At the r2SCAN+rVV10 level, Rb2Sc5MgIr8Ge2 (I4/mmm) shows a density of 10.14 g/cm³, an energy above competing phases of 116 meV/atom, a cohesive energy of 5.88 eV/atom and a states at Fermi level of 0.43 per eV per atom.
According to DFT-r2SCAN, NbNiB (Cmcm) has a density of 8.11 g/cm³, a cohesive energy of 6.35 eV/atom and a states at Fermi level of 0.41 per eV per atom.
At the DFT-r2SCAN level, Pd3Pt3Sn2Si (P-62m) shows a density of 13.23 g/cm³ and an energy above competing phases of 17 meV/atom.
According to DFT-r2SCAN, Tl2TeO3 (Pban) has a density of 7.54 g/cm³, an energy above competing phases of -24 meV/atom and a cohesive energy of 3.48 eV/atom.
According to r2SCAN+rVV10, Na2(BH4)Cl (P4/nbm) has a density of 1.69 g/cm³, an energy above competing phases of 0 meV/atom and a cohesive energy of 3.23 eV/atom.
At the r2SCAN+rVV10 level, Ga2GeTe (I-42d) shows a density of 5.39 g/cm³, an energy above competing phases of -15 meV/atom and a cohesive energy of 3.38 eV/atom.
At the r2SCAN+rVV10 level, CuBe2AlTe4 (Pmn2_1) shows a density of 5.19 g/cm³, an energy above competing phases of 19 meV/atom and a cohesive energy of 3.60 eV/atom.
At the DFT-r2SCAN level, KHf2Ta6C4Se8 (P-3m1) shows a density of 7.99 g/cm³, an energy above competing phases of 52 meV/atom, a cohesive energy of 6.38 eV/atom and a states at Fermi level of 0.17 per eV per atom.
At the DFT-r2SCAN level, FeSiB (C2/m) shows a density of 5.25 g/cm³, an energy above competing phases of 58 meV/atom, a cohesive energy of 5.35 eV/atom and a states at Fermi level of 0.09 per eV per atom.
At the DFT-r2SCAN level, Cs2Nb7O18 (P-3m1) shows a density of 4.82 g/cm³, an energy above competing phases of -20 meV/atom, a cohesive energy of 6.48 eV/atom and a states at Fermi level of 0.25 per eV per atom.
At the r2SCAN+rVV10 level, RbAlTe2 (I4/mcm) shows a density of 4.53 g/cm³, an energy above competing phases of -86 meV/atom and a cohesive energy of 3.36 eV/atom.
According to DFT-r2SCAN, TlAgCd2Se4 (I-4) has a density of 6.10 g/cm³, an energy above competing phases of 9 meV/atom and a cohesive energy of 2.65 eV/atom.
At the DFT-PBEsol level, Y2AcS4 (Cmcm) shows a density of 5.31 g/cm³, an energy above competing phases of 11 meV/atom and a states at Fermi level of 0.28 per eV per atom.
According to r2SCANh, Bi2Ti5Sn17O48 (C2) has a density of 6.69 g/cm³.
According to r2SCAN+rVV10, RbK2BiSe3 (P213) has a density of 4.27 g/cm³, an energy above competing phases of -13 meV/atom and a cohesive energy of 3.04 eV/atom.
According to r2SCAN+U, NbVO4 (P2_1/c) has a density of 5.31 g/cm³ and an energy above competing phases of 19 meV/atom.